DFT results

With PBE, we obtain for Ga3AlN4 [Cm] (-3% biaxial strain in the (010) plane, other dimensions held) a mean distance to the nearest neighbour of 1.897 Å, a shortest distance from Al to its first shell of neighbours of 1.869 Å and a longest distance from Al to its first shell of neighbours of 1.886 Å.